r²SCAN+rVV10 predicts that a sheet of ScGe2SbS5 (two layers, parallel, S over Sc) has a lattice constant a of 3.803 Å, a mean distance to the nearest neighbour of 2.625 Å, a height between the outermost atoms of 27.80 Å and a spacing of the two layers' centres of 15.41 Å.
PBE+D3(BJ) predicts that an atomically thin sheet of indium monosulfide (two layers, parallel, S over S) has a lattice constant a of 3.868 Å, a mean distance to the nearest neighbour of 2.534 Å, a height between the outermost atoms of 13.99 Å and a spacing of the two layers' centres of 8.800 Å.
GGA-PBE gives orthorhombic cobalt monoboride [Cmcm] a lattice constant a of 2.861 Å, a lattice constant b of 7.191 Å, a lattice constant c of 3.036 Å, a density of 7.419 g/cm³, a mean distance to the nearest neighbour of 1.959 Å and a mean distance from Co to its 7 nearest neighbours of 2.115 Å. Experiment gives CoB (Pnma) a density of 7.25 g/cm³ (single crystal, 291 K, specific gravity).
PBE+D3(BJ) gives an atomically thin sheet of tungsten diselenide (two layers, parallel, Se over W) a lattice constant a of 3.282 Å, a mean distance to the nearest neighbour of 2.535 Å, a height between the outermost atoms of 9.773 Å and a spacing of the two layers' centres of 6.403 Å.
PBE+D3(BJ) gives a sheet of WSSe a lattice constant a of 3.220 Å, a mean distance to the nearest neighbour of 2.455 Å and a height between the outermost atoms of 3.264 Å.
PBE+D3(BJ) predicts that an atomically thin sheet of PtSSe (two layers, parallel, Se over S) has a lattice constant a of 3.619 Å, a mean distance to the nearest neighbour of 2.442 Å, a height between the outermost atoms of 8.643 Å and a spacing of the two layers' centres of 6.072 Å.
GGA-PBEsol predicts that monoclinic GaAlO3 [Cm] has a lattice constant a of 12.07 Å, a lattice constant b of 2.983 Å, a lattice constant c of 5.723 Å, a density of 4.806 g/cm³, a mean distance to the nearest neighbour of 1.827 Å and a β of the conventional cell of 103.8 °.
GGA-PBE predicts that NiNbMo2 [Fm-3m] has a lattice constant a of 6.243 Å, a density of 9.377 g/cm³, a mean distance to the nearest neighbour of 2.703 Å and a mean distance from Ni to its 8 nearest neighbours of 2.703 Å.
PBE+D3(BJ) gives an atomically thin sheet of InGaSe2 (two layers, turned 180°, Se over Se) a lattice constant a of 3.894 Å, a mean distance to the nearest neighbour of 2.574 Å, a height between the outermost atoms of 13.97 Å and a spacing of the two layers' centres of 8.843 Å.
r²SCAN predicts that Y3GaC [Pm-3m] has a lattice constant a of 4.856 Å, a density of 5.054 g/cm³, a mean distance to the nearest neighbour of 2.629 Å and a mean distance from Ga to its 12 nearest neighbours of 3.434 Å.
GGA-PBEsol predicts that hexagonal LiAg3 [P6_3/mmc] has a lattice constant a of 5.642 Å, a lattice constant c of 4.640 Å, a density of 8.581 g/cm³, a mean distance to the nearest neighbour of 2.806 Å and a mean distance from Ag to its 12 nearest neighbours of 2.829 Å.
GGA-PBEsol predicts that monoclinic Co2NiCu [P2/m] has a lattice constant a of 4.247 Å, a lattice constant b of 2.453 Å, a lattice constant c of 4.306 Å, a density of 9.402 g/cm³, a mean distance to the nearest neighbour of 2.452 Å and a β of the conventional cell of 109.0 °.
GGA-PBE gives orthorhombic FeCoB2 [Pmn2_1] a lattice constant a of 2.992 Å, a lattice constant b of 5.314 Å, a lattice constant c of 3.960 Å, a density of 7.196 g/cm³, a mean distance to the nearest neighbour of 1.960 Å and a mean distance from Co to its 7 nearest neighbours of 2.112 Å.
GGA-PBE predicts that orthorhombic Pd2GeSi [Pmn2_1] has a lattice constant a of 3.462 Å, a lattice constant b of 5.823 Å, a lattice constant c of 6.274 Å, a density of 8.232 g/cm³, a mean distance to the nearest neighbour of 2.496 Å and a mean distance from Pd to its 6 nearest neighbours of 2.568 Å.
PBE+D3(BJ) predicts that hexagonal WMoSe4 [P-6m2] has a lattice constant a of 3.276 Å, a lattice constant c of 12.74 Å, a density of 8.352 g/cm³, a mean distance to the nearest neighbour of 2.530 Å and a mean distance from Mo to its 6 nearest neighbours of 2.526 Å.
GGA-PBEsol predicts that rhombohedral InBNSb [R3m] has a lattice constant a of 3.617 Å, a lattice constant c of 18.10 Å, a density of 6.351 g/cm³, a mean distance to the nearest neighbour of 1.885 Å and a mean distance from Sb to its 3 nearest neighbours of 2.288 Å.
PBE+D3(BJ) gives an atomically thin sheet of NbSeTe (two layers, parallel, Se over a hollow) a lattice constant a of 3.523 Å, a mean distance to the nearest neighbour of 2.658 Å, a height between the outermost atoms of 10.03 Å and a spacing of the two layers' centres of 6.510 Å.
rev-vdW-DF2 predicts that a sheet of GeBi2Te4 (two layers, turned 180°, Te over Te) has a lattice constant a of 4.310 Å, a mean distance to the nearest neighbour of 3.031 Å, a height between the outermost atoms of 26.57 Å and a spacing of the two layers' centres of 15.25 Å.
PBE+D3(BJ) gives an atomically thin sheet of AsSbSe2Te (two layers, parallel, Se over Se) a lattice constant a of 3.954 Å, a mean distance to the nearest neighbour of 2.771 Å, a height between the outermost atoms of 17.40 Å and a spacing of the two layers' centres of 10.43 Å.
GGA-PBE gives hexagonal HfZrN2 [P-6m2] a lattice constant a of 3.173 Å, a lattice constant c of 5.471 Å, a density of 10.36 g/cm³, a mean distance to the nearest neighbour of 2.281 Å and a mean distance from Hf to its 6 nearest neighbours of 2.275 Å.
GGA-PBEsol gives rhombohedral KLiNb2O6 [R3] a lattice constant a of 5.548 Å, a lattice constant c of 13.97 Å, a density of 4.386 g/cm³, a mean distance to the nearest neighbour of 1.980 Å and a mean distance from Nb to its 3 nearest neighbours of 1.884 Å.
DFT-LDA predicts that trigonal GaAlN2 [P3m1] has a lattice constant a of 3.124 Å, a lattice constant c of 5.061 Å, a density of 4.841 g/cm³, a mean distance to the nearest neighbour of 1.896 Å and a mean distance from Ga to its 4 nearest neighbours of 1.925 Å.
PBE+D3(BJ) gives a sheet of VS2 (two layers, parallel, S over S) a lattice constant a of 3.137 Å, a mean distance to the nearest neighbour of 2.343 Å, a height between the outermost atoms of 9.302 Å and a spacing of the two layers' centres of 6.315 Å.
GGA-PBE gives rhombohedral Pb2ZrRuO6 [R3m] a lattice constant a of 5.763 Å, a lattice constant c of 14.28 Å, a density of 8.520 g/cm³, a mean distance to the nearest neighbour of 2.126 Å and a mean distance from Pb to its 3 nearest neighbours of 2.614 Å.
GGA-PBE predicts that tetragonal LuSbN2F2 [P-4m2] has a lattice constant a of 3.669 Å, a lattice constant c of 5.755 Å, a density of 7.777 g/cm³, a mean distance to the nearest neighbour of 2.108 Å and a mean distance from N to its 2 nearest neighbours of 2.135 Å.
PBE+D3(BJ) predicts that a sheet of BiSbTe3 (two layers, turned 180°, Te over Sb) has a lattice constant a of 4.297 Å, a mean distance to the nearest neighbour of 3.054 Å, a height between the outermost atoms of 17.77 Å and a spacing of the two layers' centres of 10.28 Å.
PBE+D3(BJ) gives a sheet of ZrS2 (two layers, turned 180°, S over Zr) a lattice constant a of 3.638 Å, a mean distance to the nearest neighbour of 2.557 Å, a height between the outermost atoms of 8.736 Å and a spacing of the two layers' centres of 5.817 Å.
GGA-PBEsol gives hexagonal Co3Ge2 [P-6m2] a lattice constant a of 3.873 Å, a lattice constant c of 4.794 Å, a density of 8.588 g/cm³, a mean distance to the nearest neighbour of 2.303 Å and a mean distance from Ge to its 3 nearest neighbours of 2.337 Å.
PBE+D3(BJ) predicts that an atomically thin sheet of ScBiSe2Te (two layers, turned 180°, Te over Sc) has a lattice constant a of 4.049 Å, a mean distance to the nearest neighbour of 2.826 Å, a height between the outermost atoms of 16.54 Å and a spacing of the two layers' centres of 9.776 Å.
PBE+D3(BJ) predicts that an atomically thin sheet of Zn2PBr (two layers, turned 180°, Br over P) has a lattice constant a of 3.976 Å, a mean distance to the nearest neighbour of 2.364 Å, a height between the outermost atoms of 10.86 Å and a spacing of the two layers' centres of 7.228 Å.
PBE+D3(BJ) gives an atomically thin sheet of Bi2SSe2 (two layers, parallel, Se over Se) a lattice constant a of 4.068 Å, a mean distance to the nearest neighbour of 2.873 Å, a height between the outermost atoms of 17.24 Å and a spacing of the two layers' centres of 10.38 Å.
rev-vdW-DF2 predicts that an atomically thin sheet of GeSc2Se2Te2 (two layers, parallel, Se over Te) has a lattice constant a of 3.965 Å, a mean distance to the nearest neighbour of 2.721 Å, a height between the outermost atoms of 25.39 Å and a spacing of the two layers' centres of 14.58 Å.